## initially bare amorphous HfO2, then modified (added HF: 0.8 per nm²), recoil ejection of HfF from the surface, kick along the outward normal to the group HfF as a whole, which has 5 Hf-O bonds to the surface and whose Hf lies 2.00 Å below the highest atom, 1.19 nm² cell at 0 K, one trajectory after a recoil of 27.29 eV
r2SCAN molecular dynamics results
remark: a learned potential made the glass
angle of its flight from the normal (as the HfFO2 comes clear): 26 degrees
kinetic energy of its lateral motion (as the HfFO2 comes clear): 0.91 eV
kinetic energy of its rotation and vibration (as the HfFO2 comes clear): 0.85 eV
kinetic energy of the slab (as the HfFO2 comes clear): 4.06 eV
largest displacement in the slab (as the HfFO2 comes clear): 1.82 Å

## wz-ZnO(10-10) surface, modified from bare by replacing O with 2 Cl (1.5 nm⁻²), recoil ejection of ZnCl from the surface, 6.541 eV outward normal kick, whole ZnCl moiety with shared ligands, anchored by 2 Zn-O, 1 Zn-Cl and 2 Cl-Zn bonds, Zn 2.85 Å below the highest atom, 1.34 nm² cell, 0 K, 1 trajectory
r2SCAN molecular dynamics results
angle of its flight from the normal (as the ZnCl2 comes clear): 35 degrees
kinetic energy of its lateral motion (as the ZnCl2 comes clear): 0.18 eV
kinetic energy of its rotation and vibration (as the ZnCl2 comes clear): 0.39 eV
kinetic energy of the slab (as the ZnCl2 comes clear): 1.34 eV
largest displacement in the slab (as the ZnCl2 comes clear): 0.72 Å

## α-quartz SiO2(10-10) with 7.6 vicinal silanols per nm², recoil ejection of Si(OH) from the surface, COM kick to Si(OH) along the outward normal, E_recoil = 26.13 eV, 3 Si-O bonds to slab, group's Si at depth 1.35 Å from topmost atom, A_cell = 1.31 nm², T = 0 K, one run
r2SCAN molecular dynamics results
angle of its flight from the normal (as the SiO(OH) comes clear): 51 degrees
kinetic energy of its lateral motion (as the SiO(OH) comes clear): 1.17 eV
kinetic energy of its rotation and vibration (as the SiO(OH) comes clear): 1.25 eV
kinetic energy of the slab (as the SiO(OH) comes clear): 4.93 eV
largest displacement in the slab (as the SiO(OH) comes clear): 1.97 Å

## Si(111), with one H on each top Si atom, then modified (added HCl: 3.5 per nm²), recoil ejection of Cl from the surface, kick along the outward normal to the Cl atom, which has 1 Cl-Si bond to the surface and is outermost, 1.15 nm² cell at 0 K, one trajectory after a recoil of 4.271 eV
r2SCAN molecular dynamics results
angle of its flight from the normal (as the Cl3Si comes clear): 26 degrees
kinetic energy of its lateral motion (as the Cl3Si comes clear): 0.04 eV
kinetic energy of its rotation and vibration (as the Cl3Si comes clear): 0.52 eV
kinetic energy of the slab (as the Cl3Si comes clear): 0.16 eV
largest displacement in the slab (as the Cl3Si comes clear): 0.40 Å

## reconstructed amorphous InGaZnO4 with OH, then OH replaced by Br at 6.9 per nm², recoil ejection of InBr from the surface, outward-normal kick to InBr (3× In-O, 2× In-Br surface bonds, In at −1.83 Å relative to the highest atom), 1.16 nm² cell area, 0 K, one trajectory, 8.896 eV recoil
r2SCAN molecular dynamics results
remark: a learned potential made the glass
angle of its flight from the normal (as the InBr2 comes clear): 44 degrees
kinetic energy of its lateral motion (as the InBr2 comes clear): 0.53 eV
kinetic energy of its rotation and vibration (as the InBr2 comes clear): 0.22 eV
kinetic energy of the slab (as the InBr2 comes clear): 1.34 eV
largest displacement in the slab (as the InBr2 comes clear): 1.19 Å